Calculated properties

| Formula | System | Functional | Shift of the outer Al atoms toward the vacuum, relative to the slab midplane [Å] |
|---|---|---|---|
| (110)-oriented G-phase MnAl12 surface | Al termination above 2 Al | r2SCAN meta-GGA | 0.03 |